Simulation summary

a single GeS sheet adopting the SnS crystal structure (relaxed from a polar start) was studied in PBEsol (remark: not checked against measurements), where its lattice parameter in the armchair direction equals 4.031 Å, its zigzag lattice constant equals 3.736 Å, its thickness d (outermost atomic plane to outermost atomic plane) equals 2.42 Å, its armchair-axis polar displacement δ of the metal atoms equals 0.348 Å, its in-plane P_2D equals 366 pC/m and its mean effective charge of a metal cation over its polar off-centre shift equals 4.9 e.
cubic SiC (3C, F-43m) with 6.25% of the carbon atoms replaced by tellurium (3.0×10²¹ cm⁻³) (periodically repeated neutral dopants, lattice constants fixed at the undoped r2SCAN values, no SOC) was studied in TASK on r2SCAN geometries (remark: not checked against measurements), where its energy shift upon doping of the lowest component of the split valence band maximum equals -0.994 eV, its spectral weight of the lowest sublevel of the split valence band edge equals 19 %, its energy shift upon doping of the second-lowest component of the split valence band maximum equals 0.196 eV and its Bloch spectral weight of the second level of the split VBM in order of increasing energy equals 77 %.
Within ωB97X-D3(BJ), gaseous MgCl(NH2)⁻ (doublet, anion of: amidochloromagnesium) is found to have an E_ZPE of 0.668 eV, a lowest harmonic vibrational wavenumber of 120 cm⁻¹ and a largest harmonic wavenumber of 3638 cm⁻¹.
A gain peak (mostly the antisymmetric N-C stretch of CH3 bonded to N) in the infrared difference spectrum (after less before, reacting groups only, field normal to the surface, 20 cm-1 line width) of the step O-H* + HfCp(NMe2)3 → O-Hf(C5H5)(NMe2)2* + HNMe2 on Q³ α-cristobalite SiO₂(101) surface (4.9 SiOH nm⁻²) (lateral cell size 1.6 nm²) was studied in r2SCAN+rVV10 (remark: not checked against measurements; the product may have lower forms), where its IR intensity gain per cell, expressed as a single line of equal peak height equals 6.9 km/mol.